DFT results

Experimentally, Co5La (P6/mmm) has a saturation moment per atom of 1.18 μB (CaCu5 type). When CaCu5-type Co5La is calculated with r2SCAN, the magnetic moment is 1.28 μB/atom.